Computed values

Formula; System; Method; Remark; Result
the gas-phase reaction GaCp3 + H2O → GaCp2(OH) + CpH; -; PBE0-D3(BJ); not checked against measurements; "heat of reaction at 298 K (ΔH, negative if exothermic) -5.0 kJ/mol; reaction entropy at 298 K and 1 bar 28 J/(mol K)"
gas-phase reaction ZrCp2Et2 → ZrCp2HEt + C2H4; -; CCSD(T)//PBE0-D3(BJ); not checked against measurements; heat of reaction at 298 K (ΔH, negative if exothermic) 93.7 kJ/mol
the gas-phase protolysis WOCl4 + HCOOH → WO(HCOO)Cl3 + HCl; -; PBE0-D3(BJ)//ωB97X-D3(BJ); the same calculation in ωB97M-V missed its lab check on transition metals' reaction enthalpies; heat of reaction ΔH at 298 K 4.1 kJ/mol
protolytic cleavage of a ligand from PtCl2(CO)2 by (CH3)3CNH2 yielding Pt((CH3)3CNH)Cl(CO)2 and HCl in the gas phase; -; r2SCAN-D4//ωB97X-D3(BJ); the same calculation in ωB97M-V missed its lab check on transition metals' reaction enthalpies; heat of reaction ΔH at 298 K 70.5 kJ/mol
gas-phase reaction Ni(EtCp)2 → NiH(EtCp) + cyclo[C(CHCH3)CHCHCHCH]; -; rev-vdW-DF2//PBE0-D3(BJ); not checked against measurements; ΔH_rxn at 298 K 248.5 kJ/mol
homogeneous gas-phase conversion of TiF4 to Ti(N(CH3)2)F3 by ligand exchange with Al(N(CH3)2)3 releasing Al(N(CH3)2)2F; -; r2SCAN-D4//ωB97X-D3(BJ); not checked against measurements; heat of reaction ΔH at 298 K -32.7 kJ/mol
gas-phase reaction Sc(Me-amd)3 + H2O → Sc(OH)(Me-amd)2 + HMe-amd; Me-amd: N,N'-dimethylacetamidinato; ωB97M(2)//PBE0-D3(BJ); not checked against measurements; heat of reaction at 298 K (ΔH, negative if exothermic) 18.6 kJ/mol
gas-phase reaction Ru(allyl)2(CO)2 + H2 → Ru(allyl)H(CO)2 + propene; -; ωB97M(2)//PBE0-D3(BJ); not checked against measurements; heat of reaction at 298 K (ΔH, negative if exothermic) 48.5 kJ/mol
the gas-phase reaction RuBr3 + NH3 → RuBr2(NH2) + HBr; -; ωB97M-V//PBE0-D3(BJ); "not checked against measurements; a ground state's spin is unsure"; "heat of reaction at 298 K (ΔH, negative if exothermic) 46.6 kJ/mol; G(products) − G(reactants) at 298 K and 1 bar 51 kJ/mol; G(products) − G(reactants) at 500 K and 1 bar 52 kJ/mol; G(products) − G(reactants) at 700 K and 1 bar 52 kJ/mol"
gas-phase ligand exchange Mo(CH2CHCH2)Cp(CO)2 + AlH3 → MoHCp(CO)2 + AlH2(CH2CHCH2); -; r2SCAN-D4//ωB97X-D3(BJ); not checked against measurements; heat of reaction ΔH at 298 K 117.5 kJ/mol
gas-phase reaction BMe2(tBu) → BHMe2 + Me2C=CH2; -; ωB97M-V//PBE0-D3(BJ); not checked against measurements; "heat of reaction at 298 K (ΔH, negative if exothermic) 109.8 kJ/mol; G(products) − G(reactants) at 298 K and 1 bar 59 kJ/mol; G(products) − G(reactants) at 500 K and 1 bar 23 kJ/mol; G(products) − G(reactants) at 700 K and 1 bar -12 kJ/mol"
gas-phase reaction Rh(acac)(C2H4)2 + NH3 → Rh(NH2)(C2H4)2 + Hacac; acac: acetylacetonato; PBE0-D3(BJ); not checked against measurements; "heat of reaction at 298 K (ΔH, negative if exothermic) 158.1 kJ/mol; reaction entropy at 298 K and 1 bar 62 J/(mol K)"
gas-phase reaction GeH3(NEt2) → GeH2 + HNEt2; -; PBE0-D3(BJ); not checked against measurements; "heat of reaction at 298 K (ΔH, negative if exothermic) 145.8 kJ/mol; reaction entropy at 298 K and 1 bar 157 J/(mol K)"
the gas-phase reaction BBr3 + NH3 → BBr2(NH2) + HBr; -; CCSD(T)//PBE0-D3(BJ); not checked against measurements; heat of reaction at 298 K (ΔH, negative if exothermic) -63.9 kJ/mol
the gas-phase reaction TiCl4 + H2 → TiHCl3 + HCl; -; PBE0-D3(BJ); not checked against measurements; "heat of reaction at 298 K (ΔH, negative if exothermic) 162.8 kJ/mol; reaction entropy at 298 K and 1 bar 41 J/(mol K)"
reaction of SiH2Cl2 with H2O2 to form SiHCl2OOH and H2 in the gas phase; -; PW6B95-D3(BJ)//ωB97X-D3(BJ); -; heat of reaction ΔH at 298 K -85.5 kJ/mol
the gas-phase reaction cyclo[C(CHCH3)CHCHCHCH] → cyclo[C(CCH2)CHCHCHCH] + H2; -; CCSD(T)//PBE0-D3(BJ); not checked against measurements; ΔH_rxn at 298 K 173.8 kJ/mol
ligand redistribution SiH2Cl2(g) + Zn(C2H5)2(g) → SiH2ClCH2CH3(g) + Zn(C2H5)Cl(g); -; ωB97M-V//ωB97X-D3(BJ); not checked against measurements; "heat of reaction ΔH at 298 K -83.2 kJ/mol; Gibbs free energy change for the reaction at 100 °C and 1 bar -84.1 kJ/mol; Gibbs free energy change for the reaction at 200 °C and 1 bar -84.6 kJ/mol; Gibbs free energy change for the reaction at 300 °C and 1 bar -85.0 kJ/mol; Gibbs free energy change for the reaction at 400 °C and 1 bar -85.4 kJ/mol"
gas-phase protolysis Pt(CH3)3Cp + HCOOH → Pt(HCOO)(CH3)2Cp + CH4; -; r2SCAN-D4//ωB97X-D3(BJ); the same calculation in ωB97M-V missed its lab check on transition metals' reaction enthalpies; heat of reaction ΔH at 298 K -37.7 kJ/mol
gas-phase conversion of TiI4 to Ti(SiH3)I3 via silylation by Si2H6 with release of SiH3I; -; PBE0-D3(BJ)//ωB97X-D3(BJ); not checked against measurements; heat of reaction ΔH at 298 K 79.9 kJ/mol
gas-phase reaction Nb((CH3)3CN)(N(CH3)2)3 → NbH((CH3)3CN)(N(CH3)2)2 + CH3NCH2; -; optB88-vdW//PBE0-D3(BJ); not checked against measurements; ΔH_rxn at 298 K 174.2 kJ/mol
abstraction reaction SiH2Cl2 + O → SiHCl2 + OH in the gas phase; -; CCSD(T)//ωB97X-D3(BJ); -; heat of reaction ΔH at 298 K -38.7 kJ/mol
gas-phase reaction Ru(EtCp)Me(CO)2 + SiH4 → Ru(EtCp)H(CO)2 + SiH3Me; -; ωB97M-V//PBE0-D3(BJ); not checked against measurements; "heat of reaction at 298 K (ΔH, negative if exothermic) -70.4 kJ/mol; G(products) − G(reactants) at 298 K and 1 bar -77 kJ/mol; G(products) − G(reactants) at 500 K and 1 bar -81 kJ/mol; G(products) − G(reactants) at 700 K and 1 bar -84 kJ/mol"
gas-phase reaction Hf(MeCp)2(CH3)2 + Si(O)(OSiH3)2 → Hf(OSi(CH3)(OSiH3)2)(MeCp)2(CH3); "second reactant: a molecular model of a silanone, which is an Si=O; surface modeled: silica"; PBE0-D3(BJ)//ωB97X-D3(BJ); not checked against measurements; heat of reaction ΔH at 298 K -404.7 kJ/mol
gas-phase reaction La(OMe)3 → LaH(OMe)2 + HCHO; -; PBE0-D3(BJ); not checked against measurements; "heat of reaction at 298 K (ΔH, negative if exothermic) 275.1 kJ/mol; reaction entropy at 298 K and 1 bar 152 J/(mol K)"
the gas-phase reaction GaMe2(tBu) → GaHMe2 + Me2C=CH2; -; CCSD(T)//PBE0-D3(BJ); not checked against measurements; heat of reaction at 298 K (ΔH, negative if exothermic) 85.6 kJ/mol
gas-phase reaction W(C6H6)2 → W(C6H6) + C6H6; -; rev-vdW-DF2//PBE0-D3(BJ); "not checked against measurements; a ground state's spin is unsure"; ΔH_rxn at 298 K 390.3 kJ/mol
the gas-phase reaction In(NEt2)3 + H2S → In(NEt2)2(SH) + HNEt2; -; CCSD(T)//PBE0-D3(BJ); not checked against measurements; heat of reaction at 298 K (ΔH, negative if exothermic) -81.2 kJ/mol
gas-phase reaction Mo(acac)3 + NH3 → Mo(NH2)(acac)2 + Hacac; acac: acetylacetonato; ωB97M-V//PBE0-D3(BJ); not checked against measurements; "heat of reaction at 298 K (ΔH, negative if exothermic) 163.1 kJ/mol; G(products) − G(reactants) at 298 K and 1 bar 144 kJ/mol; G(products) − G(reactants) at 500 K and 1 bar 129 kJ/mol; G(products) − G(reactants) at 700 K and 1 bar 114 kJ/mol"
gas-phase abstraction Ir(acac)(cod) + H → Ir(CH3C(O)CHC(CH2)O)(cod) + H2; acac: acetylacetonate, cod: 1,5-cyclooctadiene; PW6B95-D3(BJ)//ωB97X-D3(BJ); the same calculation in ωB97M-V missed its lab check on transition metals' reaction enthalpies; heat of reaction ΔH at 298 K -45.1 kJ/mol
gas-phase reaction AlH(CH3)F → Al(CH3) + HF; -; r2SCAN+rVV10//PBE0-D3(BJ); not checked against measurements; ΔH_rxn at 298 K 320.9 kJ/mol
gas-phase reaction CH3C(O)CHCCH2 → CH2CCHCO + CH3; -; ωB97M-V//PBE0-D3(BJ); not checked against measurements; ΔH_rxn at 298 K 361.4 kJ/mol